Computed values

IrNb3Mo2Te8 (space group P1, triclinic) was studied in r2SCAN+rVV10, where its E_form equals -0.39 eV atom⁻¹.

Within r2SCANh, FeNiSb6 (space group Pn-3, cubic) is found to have an E_form of -0.05 eV atom⁻¹.

CsNa2CaPt6B2 (space group P6/mmm) was studied in r²SCAN, where its E_form equals -0.53 eV atom⁻¹.

Lu4GaTe3 (space group Cmmm, orthorhombic) was studied in GGA-PBEsol, where its E_form equals -1.04 eV atom⁻¹.

Within r2SCAN+rVV10, C54 titanium digermanide is found to have an E_form of -0.43 eV atom⁻¹.

Ni2Pt4Si3 (space group I4/mmm) was studied in r²SCAN, where its E_form equals -0.64 eV atom⁻¹.

RhPb2 (space group I4/mcm, tetragonal) was studied in r²SCAN, where its E_form equals -0.11 eV atom⁻¹.

Within r²SCAN, Ag7Au2 (space group P-31m) is found to have an E_form of -0.04 eV atom⁻¹.